Computed values

| compound | space group | functional | a-axis lattice constant [Å] | lattice parameter b [Å] | lattice parameter c [Å] |
|---|---|---|---|---|---|
| Sn8Ge2S9Se | No. 1 | DFT (PBEsol) | 4.014 | 6.992 | 16.59 |